First-principles data

Q: What does HSE06 give for cubic ScIrRh6 [Fm-3m]?
A: The DOS within ~0.4 eV of EF is 0.609 states/eV per atom.

Task: estimate the PBEsol result for tetragonal Ba2Cd [I4/mmm].
Answer: DOS within ~0.4 eV of EF 1.015 states/eV per atom

Task: estimate the HSE06 result for cadmium substituting for magnesium in tetragonal MgWPt2 [P4/mmm] (substitution level 1/8).
Answer: DOS within ~0.4 eV of EF 0.396 states/eV per atom

Q: What does r2SCAN+SOC give for rhombohedral Nb2V2C3 [R3m]?
A: The DOS within ~0.4 eV of EF is 0.553 states/eV per atom.

Q: What does HSE06 give for Hf substituting for Sc in Sc2IrAl [Fm-3m] (1 in 16)?
A: The DOS within ~0.4 eV of EF is 0.231 states/eV per atom.

Q: What does optB88-vdW give for antimony substituting for tin (site 2 of 2) in monoclinic ZrTaSn2S8 [P2/m] (substitution level 1/4)?
A: The DOS within ~0.4 eV of EF is 0.331 states/eV per atom.

Q: What does r2SCAN give for orthorhombic Ta3NbPd8 [Immm]?
A: The DOS within ~0.4 eV of EF is 0.506 states/eV per atom, the polycrystalline shear modulus in the Voigt-Reuss-Hill approximation is 59.26 GPa, the VRH-averaged elastic modulus E is 163.2 GPa, the alloy formation enthalpy from the I4/mmm parent compounds TaPd2 and NbPd2 is 0.113 meV/atom, the Poisson's ratio (Voigt–Reuss–Hill average) is 0.377 and the longitudinal acoustic velocity (polycrystalline average) is 4.800 km s⁻¹.

Q: What does PBEsol give for chlorine substituting for oxygen in monoclinic YCu2O4 [C2/c] (substitution level 1/16) (remark: doubtful: it relaxed to a cell whose proportions differ from the given one's by over 8%)?
A: The DOS within ~0.4 eV of EF is 0.389 states/eV per atom, the spin polarization ratio near the Fermi energy is 12.11 %, the net magnetic moment of the simulation cell (spin only) is 4.197 μ_B and the max. atomic spin moment ms is 0.445 μ_B.

Task: estimate the r2SCAN+SOC result for neutral interstitial germanium in trigonal Sn7Ge4Si [P3m1] (36-site supercell).
Answer: DOS within ~0.4 eV of EF 0.201 states/eV per atom

Task: estimate the PBEsol result for trigonal RaIrPtO6 [P312].
Answer: DOS within ~0.4 eV of EF 0.634 states/eV per atom, spin polarization ratio near the Fermi energy 7.20 % and max. atomic spin moment ms 0.486 μ_B

Task: estimate the r2SCAN+rVV10 result for the neutral palladium vacancy (site 3 of 5) in tetragonal CrPd14Te [P4/mmm] (32-site supercell).
Answer: DOS within ~0.4 eV of EF 1.175 states/eV per atom, spin polarization ratio near the Fermi energy 22.63 % and max. atomic spin moment ms 3.542 μ_B

Task: estimate the HSE06 result for a neutral Au vacancy (4-fold site) in La2Au3ZnGa4 [P-4m2] (30-atom cell).
Answer: DOS within ~0.4 eV of EF 0.397 states/eV per atom

Task: estimate the rMS-RPBEl result for cobalt substituting for gold in β-Ti3Au (with 12.5% cobalt).
Answer: DOS within ~0.4 eV of EF 1.108 states/eV per atom

Q: What does r2SCAN+rVV10 give for tetragonal Zr2VMnGe2 [P-4m2] (remark: doubtful)?
A: The DOS within ~0.4 eV of EF is 0.481 states/eV per atom, the spin polarization ratio near the Fermi energy is -1.48 % and the max. atomic spin moment ms is 3.351 μ_B.

Task: estimate the AM05 result for cobalt substituting for germanium in hexagonal Ti5Ge3 [P6_3/mcm] (substitution level 1/12).
Answer: DOS within ~0.4 eV of EF 0.834 states/eV per atom

Task: estimate the r2SCAN+rVV10 result for monoclinic Ta2PdSe6 [C2/m].
Answer: DOS within ~0.4 eV of EF 0.156 states/eV per atom